{"formula": "PdLiPt3", "sg": "Cm, no. 8", "xc": "PET-OMat-S (machine-learned potential)", "relative energy vs. P2/m ordering [meV atom⁻¹]": 83.16}